First-principles data

| compound | space group | system | theory | remark | result |
|---|---|---|---|---|---|
| TiP-type zirconium monoarsenide(11-20) surface | - | 5.7 Å thin film | LDA | doubtful: it includes the strain energy of another functional's geometry | surface energy 1.8 J/m2 |
| tetragonal Na2BrCl | P4/mmm, No. 123 | - | HSE06@PBE | - | calculated band gap 5.8 eV |
| hexagonal hafnium vanadium nitride HfVN2(11-20) surface | P-6m2, No. 187 | 4.4 Å thin film | r²SCAN | - | work function 3.7 eV |
| monoclinic GeSi5P2N6 | Pm, No. 6 | - | PET-OMat-S (machine-learned potential) | doubtful: the cell and its end members may not have kept one structure | energy of mixing from GeSi5N8 and GeSi5P8 in the Pm structure 125.7 meV/atom |